DFT results

* Ni₂GaSi₃ [P-4m2]: PBEsol phonon-limited resistivity at 300 K along the best direction 6.81 μΩ cm, ratio of the highest to the lowest resistivity by direction 1.08, phonon-limited resistivity at 77 K by Ziman's formula 0.74 μΩ cm, rise of the phonon-limited resistivity with temperature at 300 K 0.40 % per K, Drude lifetime of the electrons at 300 K 19.2 fs, plasma energy in PBEsol 6.04 eV
* BaAu [Cmcm]: PBEsol phonon-limited resistivity at 300 K along the best direction 15.84 μΩ cm, ratio of the highest to the lowest resistivity by direction 2.19, phonon-limited resistivity at 77 K by Ziman's formula 5.17 μΩ cm, rise of the phonon-limited resistivity with temperature at 300 K 0.34 % per K, Drude lifetime of the electrons at 300 K 12.0 fs, plasma energy in PBEsol 4.26 eV
* CoCu₂Be₂ [I4/mmm]: PBEsol phonon-limited resistivity at 300 K along the best direction 4.70 μΩ cm, ratio of the highest to the lowest resistivity by direction 1.24, phonon-limited resistivity at 77 K by Ziman's formula 0.50 μΩ cm, rise of the phonon-limited resistivity with temperature at 300 K 0.42 % per K, Drude lifetime of the electrons at 300 K 26.2 fs, plasma energy in PBEsol 6.09 eV
* Pd3InH [Pm-3m]: PBEsol phonon-limited resistivity at 300 K along the best direction 13.65 μΩ cm, ratio of the highest to the lowest resistivity by direction 1.00, phonon-limited resistivity at 77 K by Ziman's formula 2.21 μΩ cm, rise of the phonon-limited resistivity with temperature at 300 K 0.406 % per K, Drude lifetime of the electrons at 300 K 38.4 fs, plasma energy in PBEsol 3.05 eV
* Ti₂W₄Tc [I4/mmm]: r²SCAN phonon-limited resistivity at 300 K along the best direction 7.94 μΩ cm, ratio of the highest to the lowest resistivity by direction 2.41, phonon-limited resistivity at 77 K by Ziman's formula in r2SCAN 1.23 μΩ cm, rise of the phonon-limited resistivity with temperature at 300 K in r2SCAN 0.38 % per K, Drude lifetime of the electrons at 300 K in r2SCAN 15.9 fs, plasma energy in r2SCAN 5.59 eV
* La₂IrI [R-3m]: PBEsol phonon-limited resistivity at 300 K along the best direction 42.79 μΩ cm, ratio of the highest to the lowest resistivity by direction 10.94, phonon-limited resistivity at 77 K by Ziman's formula 13.44 μΩ cm, rise of the phonon-limited resistivity with temperature at 300 K 0.34 % per K, Drude lifetime of the electrons at 300 K 17.5 fs, plasma energy in PBEsol 2.13 eV
* Li₂AuIn [F-43m]: PBEsol phonon-limited resistivity at 300 K along the best direction 8.90 μΩ cm, ratio of the highest to the lowest resistivity by direction 1.00, phonon-limited resistivity at 77 K by Ziman's formula 1.67 μΩ cm, rise of the phonon-limited resistivity with temperature at 300 K 0.36 % per K, Drude lifetime of the electrons at 300 K 9.8 fs, plasma energy in PBEsol 7.48 eV
* Ca₂RhH₆ [Fm-3m]: PBEsol phonon-limited resistivity at 300 K along the best direction 15.60 μΩ cm, ratio of the highest to the lowest resistivity by direction 1.00, phonon-limited resistivity at 77 K by Ziman's formula 1.31 μΩ cm, rise of the phonon-limited resistivity with temperature at 300 K 0.56 % per K, Drude lifetime of the electrons at 300 K 35.8 fs, plasma energy in PBEsol 2.96 eV
* CaZr₂N₃ [P-3m1]: PBEsol phonon-limited resistivity at 300 K along the best direction 30.89 μΩ cm, ratio of the highest to the lowest resistivity by direction 2.19, phonon-limited resistivity at 77 K by Ziman's formula 3.10 μΩ cm, rise of the phonon-limited resistivity with temperature at 300 K 0.44 % per K, Drude lifetime of the electrons at 300 K 6.8 fs, plasma energy in PBEsol 4.36 eV
* Nb₃Re [P4/mmm]: PBEsol phonon-limited resistivity at 300 K along the best direction 5.31 μΩ cm, ratio of the highest to the lowest resistivity by direction 1.04, phonon-limited resistivity at 77 K by Ziman's formula 0.67 μΩ cm, rise of the phonon-limited resistivity with temperature at 300 K 0.37 % per K, Drude lifetime of the electrons at 300 K 15.4 fs, plasma energy in PBEsol 7.70 eV
* KCu₂S₂ [P-3m1]: PBEsol phonon-limited resistivity at 300 K along the best direction 29.29 μΩ cm, ratio of the highest to the lowest resistivity by direction 4.30, phonon-limited resistivity at 77 K by Ziman's formula 5.91 μΩ cm, rise of the phonon-limited resistivity with temperature at 300 K 0.37 % per K, Drude lifetime of the electrons at 300 K 18.0 fs, plasma energy in PBEsol 2.63 eV
* Sc2TlC [P63/mmc]: PBEsol phonon-limited resistivity at 300 K along the best direction 16.77 μΩ cm, ratio of the highest to the lowest resistivity by direction 32.84, phonon-limited resistivity at 77 K by Ziman's formula 5.02 μΩ cm, rise of the phonon-limited resistivity with temperature at 300 K 0.35 % per K, Drude lifetime of the electrons at 300 K 15.5 fs, plasma energy in PBEsol 3.57 eV
* antifluorite Ir₂P: PBEsol phonon-limited resistivity at 300 K along the best direction 4.11 μΩ cm, ratio of the highest to the lowest resistivity by direction 1.00, phonon-limited resistivity at 77 K by Ziman's formula 0.69 μΩ cm, rise of the phonon-limited resistivity with temperature at 300 K 0.366 % per K, Drude lifetime of the electrons at 300 K 19.4 fs, plasma energy in PBEsol 7.83 eV
* CuCo2S4 [Fd-3m]: PBEsol phonon-limited resistivity at 300 K along the best direction 145.00 μΩ cm, ratio of the highest to the lowest resistivity by direction 1.00, phonon-limited resistivity at 77 K by Ziman's formula 18.03 μΩ cm, rise of the phonon-limited resistivity with temperature at 300 K 0.39 % per K, Drude lifetime of the electrons at 300 K 5.9 fs, plasma energy in PBEsol 2.39 eV
* NaZn₄Al [P-6m2]: PBEsol phonon-limited resistivity at 300 K along the best direction 11.47 μΩ cm, ratio of the highest to the lowest resistivity by direction 1.84, phonon-limited resistivity at 77 K by Ziman's formula 3.22 μΩ cm, rise of the phonon-limited resistivity with temperature at 300 K 0.351 % per K, Drude lifetime of the electrons at 300 K 7.3 fs, plasma energy in PBEsol 6.37 eV
* ReBe₄Si [F-43m]: PBEsol phonon-limited resistivity at 300 K along the best direction 23.43 μΩ cm, ratio of the highest to the lowest resistivity by direction 1.00, phonon-limited resistivity at 77 K by Ziman's formula 2.06 μΩ cm, rise of the phonon-limited resistivity with temperature at 300 K 0.46 % per K, Drude lifetime of the electrons at 300 K 8.7 fs, plasma energy in PBEsol 4.90 eV
* ScZr2N3 [I4/mmm]: PBEsol phonon-limited resistivity at 300 K along the best direction 10.79 μΩ cm, ratio of the highest to the lowest resistivity by direction 1.38, resistivity at 300 K of a square wire 8 nm wide 20.6 μΩ cm
* ThZnSi [P63/mmc]: PBEsol phonon-limited resistivity at 300 K along the best direction 14.98 μΩ cm, ratio of the highest to the lowest resistivity by direction 1.41, phonon-limited resistivity at 77 K by Ziman's formula 2.68 μΩ cm, rise of the phonon-limited resistivity with temperature at 300 K 0.37 % per K, Drude lifetime of the electrons at 300 K 37.3 fs, plasma energy in PBEsol 2.81 eV
* ordered CaMg₀.₅Cd₀.₅ [P4/mmm]: PBEsol phonon-limited resistivity at 300 K along the best direction 12.46 μΩ cm, ratio of the highest to the lowest resistivity by direction 1.11, phonon-limited resistivity at 77 K by Ziman's formula 2.49 μΩ cm, rise of the phonon-limited resistivity with temperature at 300 K 0.35 % per K, Drude lifetime of the electrons at 300 K 13.8 fs, plasma energy in PBEsol 5.23 eV
* TiMoC2 [P63/mmc]: PBEsol phonon-limited resistivity at 300 K along the best direction 27.05 μΩ cm, ratio of the highest to the lowest resistivity by direction 1.46, phonon-limited resistivity at 77 K by Ziman's formula 1.71 μΩ cm, rise of the phonon-limited resistivity with temperature at 300 K 0.514 % per K, Drude lifetime of the electrons at 300 K 57.3 fs, plasma energy in PBEsol 1.68 eV
* CuAl2-type Zr₂Ni: PBEsol phonon-limited resistivity at 300 K along the best direction 66.07 μΩ cm, ratio of the highest to the lowest resistivity by direction 1.12, phonon-limited resistivity at 77 K by Ziman's formula 11.99 μΩ cm, rise of the phonon-limited resistivity with temperature at 300 K 0.35 % per K, Drude lifetime of the electrons at 300 K 6.1 fs, plasma energy in PBEsol 3.43 eV
* LaMgCu [P-62m]: PBEsol phonon-limited resistivity at 300 K along the best direction 59.92 μΩ cm, ratio of the highest to the lowest resistivity by direction 1.73, phonon-limited resistivity at 77 K by Ziman's formula 17.77 μΩ cm, rise of the phonon-limited resistivity with temperature at 300 K 0.34 % per K, Drude lifetime of the electrons at 300 K 5.7 fs, plasma energy in PBEsol 3.21 eV
* ThIn₃ [Pm-3m]: PBEsol phonon-limited resistivity at 300 K along the best direction 8.56 μΩ cm, ratio of the highest to the lowest resistivity by direction 1.00, phonon-limited resistivity at 77 K by Ziman's formula 1.77 μΩ cm, rise of the phonon-limited resistivity with temperature at 300 K 0.34 % per K, Drude lifetime of the electrons at 300 K 13.8 fs, plasma energy in PBEsol 6.43 eV
* NaLi₂S [P-3m1]: PBEsol phonon-limited resistivity at 300 K along the best direction 26.24 μΩ cm, ratio of the highest to the lowest resistivity by direction 58.59, phonon-limited resistivity at 77 K by Ziman's formula 7.99 μΩ cm, rise of the phonon-limited resistivity with temperature at 300 K 0.35 % per K, Drude lifetime of the electrons at 300 K 14.8 fs, plasma energy in PBEsol 2.91 eV